Simulation summary

According to a collision-limit estimate on ωB97M-V//PBE0-D3(BJ), the gas-phase reaction SnMe3(NHtBu) → SnMe3 + NHtBu (remark: not checked against measurements) has a log10 of an upper bound on the high-pressure rate constant in s⁻¹ (200 °C) of -13.4, a log10 of an upper bound on the high-pressure rate constant in s⁻¹ (300 °C) of -7.6 and a log10 of an upper bound on the high-pressure rate constant in s⁻¹ (400 °C) of -3.6.